First-principles data

* orthorhombic CaTi2N3(010) surface [Immm]: DFT-r2SCAN surface formation energy 1.28 J m⁻²
* gamma2-Mn5Al8(11-20) surface [R3m]: DFT-r2SCAN surface formation energy 1.36 J m⁻²
* CsI7 [Cmcm], (010) surface: r2SCAN+rVV10 (remark: perhaps lowered by a distortion) surface formation energy 0.12 J m⁻²
* PrPdIn [P-62m], (11-21) surface, another cut: DFT-r2SCAN surface formation energy 1.08 J m⁻²
* orthorhombic Cs2AgNbS4(012) surface [Fddd]: DFT-r2SCAN surface formation energy 0.18 J m⁻²
* orthorhombic FeNi2(110) surface [Immm]: DFT-r2SCAN surface formation energy 2.19 J m⁻²
* tetragonal Mn3Ga(001) surface [I4/mmm]: DFT-r2SCAN surface formation energy 1.65 J m⁻²
* cubic Mn2Pt6B(100) surface [Fm-3m]: DFT-r2SCAN surface formation energy 1.94 J m⁻²